Computed values

DFT-PBE run on TiSiN (I4₁md, No. 109), +1.6% biaxial strain in the (001) plane finished: density of states within about 0.2 eV of the Fermi level = 0.538 states/eV per atom, spin polarisation near the Fermi level = 12.70 %, largest spin moment on one atom = 0.514 μB, energy relative to the unstrained cell = 3.766 meV/atom, mean in-plane stress, positive in tension = 3.710 GPa
DFT-PBE run on MgCuZn₄O₆ (P3m1, No. 156), +1.5% biaxial strain in the (0001) plane finished: volume = 12 Å³ per atom
PET-OMat-S (machine-learned potential) run on Ca₂Pb (Fm3̄m, No. 225) finished: formation energy = -0.5 eV per atom; vs experiment: Ca2Pb (Pnma): formation enthalpy = -212 kJ/mol, or -0.733 eV/atom (298 K)
DFT-PBE run on Ca₅Mn₁₇Sn₈ (Amm2, No. 38) finished: magnetic moment = 0.8 μB per atom
DFT-PBE run on Ga₂PSb (P4̄m2, No. 115) (remark: doubtful) finished: shear modulus (Hill average) = 31.88 GPa, Young's modulus (Hill average) = 80.17 GPa, elastic constant C11 = 97.02 GPa, elastic constant C12 = 31.77 GPa, elastic constant C13 = 37.02 GPa, elastic constant C33 = 89.94 GPa
DFT-PBEsol run on PtNiS2 (Pmmm), +1.5% biaxial strain in the (001) plane finished: energy relative to the unstrained cell = 3.405 meV/atom, mean in-plane stress, positive in tension = 2.296 GPa
DFT-PBE run on K₂LiOs₂O₆ (R3̄, No. 148) finished: magnetic moment = 0.1 μB per atom
MACE-MPA-0 (machine-learned potential) run on CdMn4P4S (I4/mmm) (remark: without LO-TO splitting) finished: highest zone-center phonon = 369 cm⁻¹